First-principles data

HSE predicts that BaPbZr2O6 [Cm] has a computed largest gap near E_F of 4.941 eV and a computed energy gap between occupied and unoccupied states of 4.941 eV. GGA-PBEsol predicts that a thin film exposing the (11-20) face of HgAsP (with a thickness of about 9 Å, orientation given in the ordered crystal's own axes) has an ionization energy of 4.6 eV. GGA-PBEsol gives the (10-11) surface of Ce2N2Se [P-3m1] (slab thickness = 6.1 Å) an E_surf of 1.3 J/m2. GGA-PBEsol predicts that In4AsSb3 [C2/m] has a volume per atom of 26 Å³/atom. r²SCAN gives InAl3As3Sb [Cm] a volume per atom of 26 Å³/atom. GGA-PBEsol predicts that NaIn2BiI6 [R3] has a formation enthalpy of -0.7 eV per atom. PBEsol+DMFT gives a neutral iron-site vacancy in Mg2FeCo3 [R-3m] (supercell of 24 atoms) a largest local d moment surviving at long times in the paramagnet of 1.896 Bohr magnetons and an instantaneous d-shell moment (maximum over sites) of 2.366 Bohr magnetons. r²SCAN gives Hf3C2Si [P6_3/mmc] a length of lattice vector a of 3.294 angstrom and a c-axis length of 18.54 angstrom. r²SCAN gives Co8Pd [I4/mmm] a mean density of states in a window of roughly ±0.4 eV centred on E_F of 0.787 states/eV per atom, a DOS spin polarization near E_F of -69.73 % and a largest local magnetic moment (spin contribution) of 1.905 Bohr magnetons. HSE predicts that a neutral aluminum interstitial in LaAlTa2O8 [Cm] (supercell of 24 atoms) has a computed largest gap near E_F of 2.506 eV, a computed energy gap between occupied and unoccupied states of 0.788 eV, a total spin magnetic moment of the cell of 1 Bohr magnetons and a largest local magnetic moment (spin contribution) of 0.278 Bohr magnetons. GGA-PBEsol gives a (11-20) film of LaHg2 (about 8 Å thick, with Ga for the outermost Hg) a workfunction of 3.8 eV. GGA-PBEsol gives a neutral B interstitial in WMo2C3 [P-62m] (36-atom cell, from the pure elements) a formation energy E_f of 0.5 eV. r²SCAN gives a chromium atom occupying a magnesium lattice site in antifluorite Mg2Si (substituted fraction x = 1/32) a substitution energy of 1.1 eV. r²SCAN predicts that a carbon atom occupying a nitrogen lattice site (site 1 of 5) in Ga8N5P3 [P3m1] (substituted fraction x = 1/15) has a computed energy gap between occupied and unoccupied states of 0.000 eV. r²SCAN predicts that La3GaB [C2/m] (remark: doubtful: a reported test of magnetic order or of stability may not show what is said of it) has a unit-cell edge length b of 4.822 angstrom and a c-axis length of 6.994 angstrom. GGA-PBEsol gives MgCdZnTe3 [C2] a volume per atom of 32 Å³/atom.